Ru(0001), with a quarter layer of O in hcp hollows (2×2), etch step HF(g) → F (on 1 Ru) + H (on 1 O) (HF splitting its H-F bond, starting over Ru and O), 1.01 nm² cell | r2SCAN+rVV10 | F-H separation at the saddle point (bond broken in the reaction): 1.24 Å | ν_imag of the transition state (lower bound): 691 cm-1
2×1-reconstructed Si(001), otherwise H-terminated, reaction F* + H* → HF(g) (recombinative desorption) at neighbouring atoms of two dimers in one row (Ge-F and Ge-H), lateral cell area of 2.36 nm² | r2SCAN+rVV10 | d(F–H) at the TS (bond formed): 1.17 Å | TS bond length of the Ge–H bond that is cleaved: 1.90 Å | TS bond length of the Ge–F bond that is cleaved: 2.04 Å | lower bound on the magnitude of the imaginary frequency at the transition state: 835 cm-1